Computed values

At the PBEsol level, Ga5P3As2 (C2) (+3.38% shear strain between [010] and [001]) shows an energy relative to the unstrained cell of 4.716 meV/atom and a shear stress of 2.119 GPa.

According to EAM (force field), PtCo$_4$Ni$_3$ (#25) (biaxially strained by -1% in the (010) plane) has an energy relative to the unstrained cell of 1.161 meV/atom and a mean in-plane stress, positive in tension of -1.671 GPa.

According to r2SCAN, ordered Ta$_{0.625}$Nb$_{0.375}$ (#123) (+1.5% (001) biaxial strain, out-of-plane dimension fixed) (remark: doubtful) has an energy relative to the unstrained cell of 10.41 meV/atom.

According to PBEsol, Cu$_3$CS$_4$ (#121) (ε_[001] = -1%, uniaxial) has an energy relative to the unstrained cell of 0.315 meV/atom and a uniaxial stress, positive in tension of -0.733 GPa.

At the PET-MAD-S 1.6 (machine-learned potential) level, Ni12AlP3 (P4/mmm) (-1.6% biaxial strain in the (100) plane) shows an energy relative to the unstrained cell of 5.287 meV/atom and a mean in-plane stress, positive in tension of -5.332 GPa.

According to rVV10, BiAs$_7$S$_{12}$ (#6) (biaxially strained by -1.6% in the (010) plane) has an energy relative to the unstrained cell of 1.794 meV/atom and a mean in-plane stress, positive in tension of -0.811 GPa.

According to PET-OMat-S (machine-learned potential), NaBrF2 (R-3m) (-3.6% biaxial strain in the (0001) plane) has an energy relative to the unstrained cell of 6.772 meV/atom and a mean in-plane stress, positive in tension of -1.683 GPa.

According to PET-OMat-S (machine-learned potential), Sr2Ti2Sb2OF2 (I4/mmm) (+0.75% biaxial strain in the (001) plane) has an energy relative to the unstrained cell of 1.145 meV/atom and a mean in-plane stress, positive in tension of 1.169 GPa.

At the Stillinger-Weber (force field) level, Zn3SeTe2 (C222) (-1.5% biaxial strain in the (001) plane) (remark: doubtful: it relaxed to a cell whose proportions differ from the given one's by over 8%) shows an energy relative to the unstrained cell of 2.902 meV/atom and a mean in-plane stress, positive in tension of -1.283 GPa.

At the r2SCAN+D3(BJ) level, SnS$_2$ (#14) (biaxially strained by -3% in the (100) plane) shows an energy relative to the unstrained cell of 7.398 meV/atom and a mean in-plane stress, positive in tension of -1.468 GPa.

At the r2SCAN level, Hg$_3$TeSe$_2$ (#36) (ε_[001] = -3%, uniaxial) shows an energy relative to the unstrained cell of 5.139 meV/atom and a uniaxial stress, positive in tension of -1.684 GPa.

According to PET-OMat-S (machine-learned potential), Ti$_4$AuC$_2$As (#187) (ε_[11$\bar{2}$0] = +3%, uniaxial) has an energy relative to the unstrained cell of 6.020 meV/atom and a uniaxial stress, positive in tension of 4.801 GPa.